First-principles data

LAK ΔSCF on r²SCAN geometries predicts that a Zn atom (neighbours O at 1.86, 1.94, 2.08 and 2.11 Å; nearest metal In at 3.02 Å; 2.69 Å from the defect) at an O vacancy (charge +2; the missing O was bonded to 1 In, 1 Ga and 1 Zn; nearest metals In at 2.6 Å, Zn at 2.7 Å, Zn at 2.8 Å, Ga at 2.9 Å and In at 3.1 Å) in a-InGaZnO₄ obtained at a quenching rate of 270 K ps⁻¹ (remark: not checked against measurements; a learned potential made the glass; includes a lasting rearrangement of the glass; without the cell's charged background, about 0.2 eV higher per unit of positive charge) has a Zn 2p core-level binding energy shift relative to the Zn average in the defect-free film of 0.68 eV.
transition-state theory on rev-vdW-DF2//r²SCAN+rVV10 predicts that tetrakis(dimethylamido)hafnium adsorbed on a full inhibitor layer of hexafluoroacetylacetone (enol) (bound by Hhfac → C5HO2F6* + ½ H2; 2.7 per nm²), less one molecule per cell, on bare Cu(111) (1.48 nm² cell) (remark: not checked against measurements; the inhibitors move aside, over an unknown barrier; with estimated vibrations) has an Arrhenius desorption activation energy of the intact molecule at 250 °C of 0.75 eV, a log10 of the first-order rate constant for molecular desorption in s⁻¹ at 150 °C of 10.2, a log10 of the first-order rate constant for molecular desorption in s⁻¹ at 250 °C of 11.9 and a log10 of the first-order rate constant for molecular desorption in s⁻¹ at 350 °C of 13.0.
ωB97M-V/SMD//B3LYP-D4 predicts that the aqueous reaction with reactants CH₃C(O)OOH and GeF(SiH₃)₃ and products CH₃COOH and GeF(SiH₃)₂(OSiH₃) (undissociated molecules at 1 mol/L in pure water, no explicit solvent) (remark: checked against only a few measurements) has a reaction free energy at 25 °C of -442.5 kJ mol⁻¹ and an electronic reaction energy ΔE of -448.8 kJ mol⁻¹.
r²SCAN+rVV10 predicts that an isolated Na atom on suspended defect-free graphene, strained 6% biaxially in tension (where it lands) (remark: this method missed its lab check) has an out-of-plane distance from the centre plane of the sheet of 2.18 angstrom.
a mean-field microkinetic model on optB88-vdW//rev-vdW-DF2 (worse than guessing on published processes) gives thermal atomic layer deposition of Mo on Mo(110) using MoCl₄, CH₃CH₂I and H₂, pulsed in that order (doses: 10 Pa for 2 s then 100 Pa for 10 s then 100 Pa for 10 s, with 5 s purges) (remark: this model missed its lab check; no growth of Mo, with solid MoCl2 favoured; that may be false, as this functional puts deposition too far uphill) a net growth per cycle (GPC) of Mo at 100 °C of 0.00 atoms/nm².
r²SCAN+rVV10 gives a surface Si atom (bonded to 4 Ni and Si, and to Cl of the adsorbate; 0.1 Å above the adsorbate-free surface's top heavy atom) beside reacted GaCl3 (split into Cl2Ga (on Ni and Si) and Cl (on Si)) on bare NiSi (010) substrate (Pnma axes, b < a, c) (coverage 0.89 per nm²) (remark: the thin slab distorts; the surface is metastable, as it has a lower form; other products may be lower) a minimum Si–Ni bond length of 2.26 angstrom, a longest Si-Ni bond distance of 2.44 angstrom, an interatomic distance between bonded Si atoms of 2.49 angstrom and a Si–Cl bond length to the adsorbate of 2.08 angstrom.
harmonic transition-state theory on RPBE//rev-vdW-DF2 predicts that the dissociation step *SiCl(CH₃)₃ → *SiCl(CH₃)₂ + *CH₃ on the (111) facet of Ir (remark: a lower path, on which other bonds change too, may exist) has a lg(k_rev/s⁻¹) at 300 °C, site-normalised, unit coverages of -6.6 and a log10 of the reactive sticking probability at 300 °C of -21.0.
HSE06 on r²SCAN geometries predicts that an O atom (bonded to 1 In and 3 Zn at 1.94 to 2.10 Å) in In-Ga-Zn oxide (amorphous, 1:1:2 metal atomic ratio) (defect-free, quenched sample 1) (remark: such values missed their lab check; a learned potential made the glass) has an oxygen-17 quadrupolar coupling C_Q of 2.04 MHz.
harmonic transition-state theory on RPBE//rev-vdW-DF2 predicts that the surface reaction TiCpCl3(ads) + AlI₂(ads) → TiCpCl2(ads) + AlClI₂(ads) on Al-terminated γ-TiAl(110) (remark: may include the slab's own magnetism; the saddle is only one stage's, and another may be higher; DFT didn't follow the whole path; further bonds break past the saddle) has a log10 of the forward rate constant in s⁻¹ at 200 °C, per site at unit coverages of 7.3, a log10 of the forward rate constant in s⁻¹ at 300 °C, per site at unit coverages of 8.2, a log10 of the forward rate constant in s⁻¹ at 400 °C, per site at unit coverages of 8.8 and a lg(k_rev/s⁻¹) at 300 °C, site-normalised, unit coverages of 6.0.
HSE06 gives the N_O–V_Ga pair in beta-Ga₂O₃ (charge -1, spin 1/2, on the Ga site with 4 O at a mean 1.84 Å and the O site with 3 Ga at a mean 1.87 Å, about C1 symmetry, nucleus: O with 3 Ga at 1.89 to 1.94 Å, 2.62 Å from the atom with the most spin) (remark: this charge is never the stable one) a ¹⁷O isotropic hyperfine coupling constant of -11.6 MHz, an axial component of the ¹⁷O hyperfine tensor, (A∥ − A_iso)/2 of -4.16 MHz, a quadrupolar coupling constant χ of oxygen-17 of 3.05 MHz, an EFG asymmetry parameter η of 0.73, a local spin population from Voronoi analysis of 0.023 electrons and a l = 0 projected spin population in the atom's PAW sphere of 0.001 electrons.
HSE06 gives Pᵢ in α-As₂Se₃ (with the pure elements as reservoirs) (remark: a lower state may be missing; not checked against measurements) a defect formation energy at mid-gap of 1.57 eV, a thermodynamically stable charge state at EF = E_VBM + Eg/2 of -1 e, a formation energy E_f of the defect with charge +3 for a Fermi level at the top of the valence band of -0.13 eV, a formation energy E_f of the defect with charge +1 for a Fermi level at the top of the valence band of 0.91 eV, a formation energy E_f of the defect with charge -1 for a Fermi level at the top of the valence band of 2.60 eV and a formation energy E_f of the defect with charge -3 for a Fermi level at the top of the valence band of 6.18 eV.
r²SCAN-D4//PBE0-D3(BJ) gives the gas-phase reaction [Ba(NEt2)2]2 → 2 Ba(NEt2)2 (remark: not checked against measurements) a dissociation enthalpy (T = 298 K) of 182.5 kJ mol⁻¹.
ωB97M-V//ωB97X-D3(BJ) gives the gas-phase dissociative ionization e⁻ + SiPhCl2 → SiPhCl⁺ + Cl + 2 e⁻ (remark: not checked against measurements) a thermochemical threshold at 0 K of 11.39 eV.
r²SCAN-D4//PBE0-D3(BJ) predicts that the gas-phase reaction SnCl3(OtBu) → SnCl3 + OtBu (remark: not checked against measurements) has a BDE at 298 K of 286.1 kJ mol⁻¹.
HSE06 gives O vacancy with added H near the amorphous SiO₂/amorphous InGaZnO₄ interface (0.8 Å into the amorphous InGaZnO4 from interface 1) (remark: one site in one model; shallow levels aren't counted; the passivant doesn't stay bonded at the defect; includes a wider rearrangement of the stack) an equilibrium charge state over the entire bandgap of amorphous InGaZnO₄ of 3 e.
RPBE on r²SCAN geometries predicts that molybdenum in place of an nickel atom in amorphous Ni₅₅W₄₅ (mean over sites) (remark: not checked against measurements; a learned potential made the glass) has a substitution energy relative to bulk Mo and bulk Ni of 0.53 eV.
scalar-relativistic r²SCAN predicts that an isolated pair of neutral Mg and Fe atoms (lowest electronic state found, spin-unrestricted) has a Nα − Nβ at R = 0.15 Å of 0.00, a Nα − Nβ at R = 0.2 Å of 0.00, a Nα − Nβ at R = 0.25 Å of 0.00, a Nα − Nβ at R = 0.3 Å of 0.00, a Nα − Nβ at R = 0.35 Å of 0.00 and a Nα − Nβ at R = 0.4 Å of 0.00.
HSE06 predicts that O vacancy with added H near the amorphous HfO₂/amorphous InGaZn₄O₇ interface (5.4 Å into the amorphous HfO2 from interface 1) (remark: one site in one model; one charge is only metastable; the passivant doesn't stay bonded at the defect; the defect moves or rebonds away from this site; this method missed its lab check) has a defect level (+3/+1) above EV of a-InGaZn₄O₇ of 3.86 eV.
rev-vdW-DF2 on r²SCAN+rVV10 geometries gives one H2O molecule in hydrogenated amorphous silicon carbon nitride (SiCN:H) with 39 at.% H (model composition Si₃₆N₂₂C₂₈H₅₄) (at one cell's lowest site, centred 2.08 Å from the nearest atom of the undisturbed glass, closest contact H to H 1.69 Å) (remark: not checked against measurements; the glass is a bond-switching model; for the intact gas, which may also react with the glass) an E(host + dissolved gas) − E(host) − E(free gas) of -0.43 eV.
harmonic transition-state theory on rev-vdW-DF2 gives the surface reaction AlHI₂_ads → AlHI_ads + I_ads on CoAl(110), Al/Co termination (remark: this method missed its lab check on barriers; an adsorbate has partly split; the barrier may be too low, as DFT didn't follow the whole path) a log10 of the rate constant of the forward reaction in s⁻¹ at 200 °C of 10.3, a log10 of the rate constant of the forward reaction in s⁻¹ at 300 °C of 10.7 and a log10 of the rate constant of the forward reaction in s⁻¹ at 400 °C of 10.9.
ωB97X-D3(BJ) gives the product complex of the gas-phase protolysis ScCp3 + HCl → ScCp2Cl + CpH (singlet) a separation of the hydrogen and carbon atoms between which the reaction forms a bond of 1.10 angstrom and a MBO(H–C) for the bond formed during the reaction of 0.90.
ωB97M-V//ωB97X-D3(BJ) predicts that the gas-phase dissociation Sn(iPr)(NMe2)⁻ → Sn(iPr)⁻ + NMe2 (remark: not checked against measurements) has a reaction energy for dissociation at 0 K of 2.30 eV.
r2SCAN predicts that cleavage through a sheet of Al on Ru sites in the (0001) plane of Ru [P63/mmc] (3.95 Al per nm² or 1 per 4 primitive cells of the plane, neutral cell, cut between atomic planes 2.13 Å apart) has an unrelaxed E_sep (opening δ = 2.2 Å) of 4.876 J/m2 and an unrelaxed W_sep at large separation of 5.325 J/m2.
ωB97M-V//r²SCAN+rVV10 gives the etch reaction LaF3(s) + C2H6(g) → LaF2(C2H5)(g) + HF(g) of crystalline LaF₃ [P-3c1] (remark: only r2SCAN+rVV10 has a lab check's verdict) an overall energy of reaction per atom etched of 7.52 eV.